| Compound | System | Theory | Remark | Interlayer slip barrier per unit interface area [meV Å⁻²] | max. interlayer shear stress [MPa] | Monolayer C11^2D [N/m] | Monolayer C12^2D [N/m] |
|---|---|---|---|---|---|---|---|
| a bilayer of H-WSeTe (Te-W-Se from the bottom) on H-WSeTe (Se-W-Te from the bottom) sliding from AbA BcB to AbA CaC stacking | sites lettered from the bottom, anions in capitals | r2SCAN+rVV10 | not checked against measurements | 1.395 | 357 | 114.2 | 19.6 |